DFT results

- CO adsorbed on the (131) surface of C54-phase TiSi2 with mixed Si/Ti termination (lattice parameters a < b < c): detailed balance with unit sticking on r2SCAN+rVV10//rev-vdW-DF2 (remark: the same calculation in rev-vdW-DF2 missed its lab check on binding energies) lg(k_des/s⁻¹) at T = 200 °C -3.4, lg(k_des/s⁻¹) at T = 300 °C 0.0, lg(k_des/s⁻¹) at T = 400 °C 2.5
- the gas-phase reaction Mo(NtBu)2H(NMe2) → Mo(NtBu)2 + HNMe2: transition-state theory on ωB97M-V//PBE0-D3(BJ) (remark: not checked against measurements; the saddle lies below the separated products; a ground state's spin is unsure; the products need a change of spin) log10 of the high-pressure-limit unimolecular rate constant k∞ in s⁻¹ at 200 °C -10.2, log10 of the high-pressure-limit unimolecular rate constant k∞ in s⁻¹ at 300 °C -5.0, log10 of the high-pressure-limit unimolecular rate constant k∞ in s⁻¹ at 400 °C -1.4
- gaseous TeO3⁻, doublet, anion of: tellurium trioxide: ωB97X-D3(BJ) harmonic vibrational wavenumber (mode 1 of 6, in increasing order) 266 cm^-1, harmonic vibrational wavenumber (mode 2 of 6, in increasing order) 268 cm^-1, harmonic vibrational wavenumber (mode 3 of 6, in increasing order) 273 cm^-1, harmonic vibrational wavenumber (mode 4 of 6, in increasing order) 787 cm^-1, harmonic vibrational wavenumber (mode 5 of 6, in increasing order) 787 cm^-1, harmonic vibrational wavenumber (mode 6 of 6, in increasing order) 804 cm^-1
- MoO2Br2 adsorbed on Mo(110) precovered with 10.7 O per nm², 1.12 nm² cell: r2SCAN+rVV10//rev-vdW-DF2 (remark: the same calculation in rev-vdW-DF2 missed its lab check on clean surfaces; the layer rearranges into a higher form than its reference, and a lower one may exist; it may split as it lands; the layer has a lower arrangement that the search missed) chemisorption or physisorption energy (negative if bound) -3.47 eV, change in adsorbate binding energy from the clean surface (positive = weakened, negative = strengthened) 2.58 eV
- hydroxylated (-111) surface of monoclinic ZrO2, with 4.5 bridging OH groups per nm², reaction O-H* + HfCl4 → O-HfCl3* + HCl, 1.33 nm² cell, gas at 10 Pa: transition-state theory on r2SCAN+rVV10 (remark: this method missed its lab check on sticking probabilities; a higher saddle may lie on the way; an unconfirmed saddle; the saddle covers only part of the step; the saddle may be that of another motion; with estimated vibrations) log10 of the rate constant of the reverse reaction in s⁻¹ at 250 °C 11.2, log10 of the reaction probability at 250 °C 0.0
- HfZrO4 (Pc), C on O's site, an ordered alloy, in its lowest form at each charge: HSE06 (remark: not checked against measurements) charge-state -2 relaxation volume, Fermi level pinned to the valence band edge 8.1 Å³, Ω_rel for q = -2 with EF at the conduction-band minimum 4.6 Å³, biaxial strain coefficient of the formation energy ((001) plane, tensile strain positive) in charge state -2, Fermi energy at the valence-band maximum -114 meV/%, strain coefficient of the formation energy for uniaxial stress along [100], tension positive, charge state q = -2, EF = VBM 17 meV/%
- c-Si, substitutional beryllium, net spin 1 μB at charge -1 and 0 μB at charge -2: HSE06 (remark: such values missed their lab check) effective phonon frequency ħΩ for charge state -1 in the -1/-2 configuration coordinate diagram 28 meV, structural relaxation energy of the q = -2 state from the atomic positions of the q = -1 state 0.16 eV, HR factor, q = -2, starting at the q = -1 geometry 4.3, effective phonon frequency ħΩ for charge state -2 in the -1/-2 configuration coordinate diagram 36 meV, free-to-bound emission linewidth at 0 K (electron capture in charge state -1) 0.18 eV
- amorphous InGaZnO4 of low density (5.53 g/cm³), O atom (bonded to 1 In and 2 Ga; 2.86 Å from the defect) at an O vacancy holding one H (charge -1; as H on metal; the missing O was bonded to 1 Ga and 2 Zn; nearest metals Ga at 1.8 Å, Zn at 2.1 Å, Zn at 2.6 Å, In at 2.9 Å and Ga at 3.1 Å): LAK on r2SCAN geometries (remark: such values missed their lab check; a learned potential made the glass; the structure isn't a minimum in HSE06; it may ionize in a larger cell; metals trap two of the electrons, and in HSE06 such forms are almost never as stable as charge +1; includes a lasting rearrangement of the glass) NQCC C_Q for ¹⁷O 4.94 MHz